{"formula": "Mg2CdZnSe4", "sg": "Cm", "case": "(010) surface, 10.4 Å film", "xc": "PBEsol", "surface energy [J m⁻²]": 0.38}
{"formula": "cubic Pd3PtSn8 intermetallic", "sg": "No. 221", "xc": "PBEsol", "remark": "doubtful", "density of states N(E) averaged over approximately EF ± 0.4 eV [states/eV per atom]": 0.411}
{"formula": "tetragonal RuPtNi2Al2 intermetallic", "sg": "No. 99", "xc": "HSE06", "remark": "doubtful: it includes the strain energy of another functional's geometry", "ΔEf [eV/atom]": -0.46}
{"formula": "W2Ir9Pt", "sg": "P4/mmm", "case": "neutral W vacancy, 48-atom cell", "xc": "r2SCAN", "average nearest-neighbor outward relaxation at the defect site [Å]": -0.003, "largest atomic shift in the host crystal [Å]": 0.069}
{"formula": "triclinic Ba4Zn4P2BiSbO2", "sg": "No. 1", "xc": "B3LYP", "remark": "doubtful: it includes the strain energy of another functional's geometry", "mixing energy relative to Ba2Zn2PSbO and Ba2Zn2PBiO in the Cm structure [meV per atom]": 0.310}
{"formula": "ScAg8", "sg": "I4/mmm", "case": "(110) surface, 18.3 Å film", "xc": "HISS", "WF [eV]": 4.08}
{"formula": "Nb2RuPd5", "sg": "Pbam", "xc": "HSE06", "density of states N(E) averaged over approximately EF ± 0.4 eV [states/eV per atom]": 0.415}
{"formula": "monoclinic ordered Hg0.2Zn0.8S0.6Te0.4", "sg": "No. 8", "case": "(010) slab, film 8.1 angstroms in thickness", "xc": "HSE06", "calculated energy gap [eV]": 2.62}
{"formula": "monoclinic cesium aluminum selenide CsAlSe2", "sg": "No. 15", "case": "(001) slab, film 22.2 angstroms in thickness", "xc": "LDA", "calculated min. direct gap [eV]": 2.371}
{"formula": "orthorhombic bismuth indium oxide BiInO3", "sg": "No. 33", "case": "(010) slab, film 8.4 angstroms in thickness", "xc": "r²SCAN+D3(BJ)", "electron affinity (EA) [eV]": 2.90}
{"formula": "tetragonal RbK2TeH", "sg": "No. 123", "xc": "r2SCAN", "cell length a [Å]": 5.407, "lattice constant c [Å]": 5.504}
{"formula": "monoclinic Bi2Sb4S4Te5", "sg": "No. 8", "case": "freestanding sheet, thickness of 2 layers", "xc": "rVV10", "directional harmonic mean hole mass ⟨1/mh*⟩⁻¹ [m₀]": 0.384}
{"formula": "A15 Nb3Al", "sg": "No. 223", "case": "Ti_Nb center, 1/24 substitution", "xc": "PBEsol", "substitutional energy [eV]": -0.12}
{"formula": "Pb2Sn2SeTe3", "sg": "C2/m", "case": "Cl substituting for Te (next to 4 Pb and 2 Sn), 16.7% Cl", "xc": "HSE06", "calculated ε(lowest unoccupied) − ε(highest occupied) [eV]": 0.000}
{"formula": "monoclinic Ga2S3", "sg": "No. 9", "case": "Pb_Ga center (site 2 of 2), 1/12 substitution", "xc": "LDA", "remark": "doubtful: it includes the strain energy of another functional's geometry", "substitutional energy [eV]": 2.27}
{"formula": "trigonal ordered K1.5Na0.5PO3F", "sg": "No. 164", "case": "V_F^0 center, 42 atoms per supercell, pure elements as reference", "xc": "SCAN+rVV10", "remark": "doubtful: it includes the strain energy of another functional's geometry", "defect formation enthalpy ΔHf [eV]": 5.55}